First-principles data

With HSE06+BSE, we obtain for LiScS2 (space group P3m1) a median energy of the optical transitions of 5.404 eV.
With r²SCAN, we obtain for Nb2Cu (space group I4/mcm) a density of 8.624 g/cm³, a mean distance to the nearest neighbour of 2.588 Å, a lattice constant a of 6.302 Å, a lattice constant c of 4.836 Å and a mean distance from Cu to its 10 nearest neighbours of 2.622 Å.
Calculations on W3Pb (space group Pm-3n) with r²SCAN yield a reflectance at 589 nm of 55.03 %, a refractive index at 589 nm of 4.560, a refractive index at 193 nm of 1.859 and an extinction coefficient at 193 nm of 2.358.
Calculations on CdHgSn2Se2 (space group Pccm) (1 + 1 superlattice) with PET-OMat-S (machine-learned potential) yield a formation energy of -0.26 eV/atom.
With GGA-PBEsol, we obtain for ordered Zr0.5Ti0.5Ge2 (space group Amm2) a calculated band gap of 0.00 eV.
With HSE06, we obtain for BaSnN2 (space group I-42d) a lattice constant a of 6.088 Å, a lattice constant c of 7.948 Å, a density of 6.404 g/cm³, a mean distance to the nearest neighbour of 2.239 Å and a mean distance from Ba to its 4 nearest neighbours of 2.739 Å.
With HSE06, we obtain for ordered IrSnSe0.5S0.5 (space group Pc) (periodic 2/2 multilayer) a calculated band gap of 1.07 eV.
Calculations on Au3GaTe2Se2 (space group Fmm2) (periodic 1/1 multilayer) with HSE06 yield a calculated band gap of 0.00 eV.
Calculations on Ni2Sn2Al (space group P-3m1) with GGA-PBEsol yield a volume of 16.5 Å³/atom.
Calculations on Mo4Rh2CoNi (space group Pmm2) (periodic 1/1 multilayer) with WC (remark: doubtful: it includes the strain energy of another functional's geometry) yield a formation energy of -0.11 eV/atom.
Calculations on Ba4SbBiO (space group I4mm) with vdW-DF-cx (remark: doubtful: it includes the strain energy of another functional's geometry) yield a formation energy of -1.71 eV/atom.
Calculations on Cs2MoI3Br3 (space group P3m1) (periodic 1/1 multilayer) with r²SCAN yield a volume of 39.9 Å³/atom.
With TM, we obtain for VRu2Si (space group Fm-3m) (remark: not the ground state; doubtful: it includes the strain energy of another functional's geometry) a formation energy of -0.66 eV/atom.
Calculations on Ni2Pd2Si (space group Cmmm) (periodic 1/1 multilayer) with LAK yield a density of states within about 0.4 eV of the Fermi level of 0.680 states/eV per atom.
With PBEsol+D3, we obtain for a sheet of Po2Bi2S (two layers, parallel, Po over S) an ionization energy of 4.80 eV.
With GGA-PBEsol, we obtain for CdTiAlGa (space group Pmmm) (1 + 1 superlattice) a density of states within about 0.4 eV of the Fermi level of 0.385 states/eV per atom, a shear modulus (Hill average) of 63.71 GPa, a Young's modulus (Hill average) of 159.2 GPa, a highest zone-centre vibration of the computed cell of 296.7 cm⁻¹, a Poisson's ratio (Hill average) of 0.250 and a longitudinal speed of sound in a polycrystal of 5.415 km/s.
With HSEsol, we obtain for a 2D form of CaMgSbI (2L, parallel, top-layer I over bottom-layer Ca) an ionization energy of 5.63 eV.
With HISS+SOC, we obtain for Ba2Sr2AgAuO4F2 (space group C2/m) (periodic 4/4 multilayer) a hole mass (harmonic mean over directions) of 7.603 m_e.
With LDA, we obtain for a 2D form of Sb2S2Te (double layer, interlayer rotation 180°, S–S eclipsed across the interface) an ionization energy of 5.99 eV.
With r²SCAN, we obtain for UAuSn (space group P63/mmc) a formation energy of -0.35 eV/atom.
Calculations on CoNiIr4Si4 (space group P-3m1) (periodic 2/2 multilayer) with GGA-PBEsol yield a volume of 13.2 Å³/atom.
With r2SCAN-L, we obtain for TiIr5 (space group Cmmm) (remark: doubtful: it includes the strain energy of another functional's geometry) a formation energy of -0.46 eV/atom.
Calculations on Pb2Sn4S4TeSe (space group Cm) (1 + 1 superlattice) with mBJ yield a mean electron effective mass of 0.35 m_e.
Calculations on BaAg2ZnSi (space group Imm2) with r2SCAN+SOC yield a volume of 22.6 Å³/atom.
Calculations on La2VWN4 (space group P4/mmm) (periodic 1/1 multilayer) with HSE06 yield a density of states within about 0.4 eV of the Fermi level of 0.287 states/eV per atom.
Calculations on ordered Ga0.5Al0.5Se0.5S0.5 (space group P3m1) with HSE06+D3 yield a lattice constant a of 3.668 Å, a lattice constant c of 8.112 Å, a density of 3.649 g/cm³, a mean distance to the nearest neighbour of 2.384 Å and a mean distance from Al to its 4 nearest neighbours of 2.370 Å.
With PET-OMAD-S (machine-learned potential), we obtain for AgIn3As2Se2 (space group P-4m2) a volume of 27.8 Å³/atom.
Calculations on FePdNi4 (space group P-3m1) (periodic 1/1 multilayer) with LDA (remark: doubtful: it includes the strain energy of another functional's geometry) yield a formation energy of 0.08 eV/atom.
With PET-OMAD-S (machine-learned potential), we obtain for CuAl4 (space group C2/m) a shear modulus (Hill average) of 32.56 GPa, a Young's modulus (Hill average) of 87.08 GPa, a Poisson's ratio (Hill average) of 0.337, a longitudinal speed of sound in a polycrystal of 5.905 km/s, a transverse speed of sound in a polycrystal of 2.928 km/s and an elastic Debye temperature of 396.8 K.
Calculations on ordered Hf2CTe0.5Se0.5 (space group R3m) (periodic 2/2 multilayer) with r²SCAN yield a calculated band gap of 0.00 eV.
With r2SCAN-L, we obtain for Ca2Pt2Cd (space group Immm) a calculated band gap of 0.00 eV.
With rev-vdW-DF2, we obtain for SnGeS2 (space group Pmc21) (1 + 1 superlattice) a volume of 22.7 Å³/atom.